DFT results

mertieite (Pd8Sb3) by r2SCAN meta-GGA => resistivity times mean free path along worst axis 31.1 ×10⁻¹⁶ Ω m²
SrRhV2O8 (P-3m1) by r2SCAN meta-GGA => resistivity times mean free path along worst axis 403 ×10⁻¹⁶ Ω m², spin polarisation of current -100 %
Na5Sr3 (P4/mmm) by r2SCAN meta-GGA => resistivity times mean free path along worst axis 20.2 ×10⁻¹⁶ Ω m²
monoclinic Y3Cu3Zn (C2/m) by r2SCAN meta-GGA => resistivity times mean free path along worst axis 30.5 ×10⁻¹⁶ Ω m², spin polarisation of current -4 %
orthorhombic CaMg14Si (Amm2) by r2SCAN meta-GGA => resistivity times mean free path along worst axis 19.6 ×10⁻¹⁶ Ω m²
La6Pd2In (Immm) by r2SCAN meta-GGA => resistivity times mean free path along worst axis 32.5 ×10⁻¹⁶ Ω m²
monoclinic BaAg2Bi2 (P21/m) by r2SCAN+rVV10 => resistivity times mean free path along worst axis 96.3 ×10⁻¹⁶ Ω m²
tetragonal CaCu4Si3 (P4/mmm) by r2SCAN meta-GGA => resistivity times mean free path along worst axis 12.5 ×10⁻¹⁶ Ω m²
SrCo2GeAs (I4mm) by r2SCAN meta-GGA => resistivity times mean free path along worst axis 23.0 ×10⁻¹⁶ Ω m²
monoclinic Y3GaOS (P21/m) by r2SCAN meta-GGA => resistivity times mean free path along worst axis 74.2 ×10⁻¹⁶ Ω m²
Hf2ZrAu6 (C2/m) by r2SCAN meta-GGA => resistivity times mean free path along worst axis 25.4 ×10⁻¹⁶ Ω m²
hexagonal AlB2 (P6/mmm) by r2SCAN meta-GGA => resistivity times mean free path along worst axis 11.2 ×10⁻¹⁶ Ω m²
tetragonal Y2Ni3AuSn4 (P-4m2) by r2SCAN meta-GGA => resistivity times mean free path along worst axis 18.2 ×10⁻¹⁶ Ω m²
hexagonal TiCrNi6 (P-6m2) by r2SCAN meta-GGA => resistivity times mean free path along worst axis 19.4 ×10⁻¹⁶ Ω m²
tetragonal Zr4VNi4P4 (I4/m) by r2SCAN meta-GGA => resistivity times mean free path along worst axis 20.9 ×10⁻¹⁶ Ω m²
orthorhombic HfCoRhPt (Pmmm) by r2SCAN meta-GGA => resistivity times mean free path along worst axis 17.1 ×10⁻¹⁶ Ω m², spin polarisation of current -32 %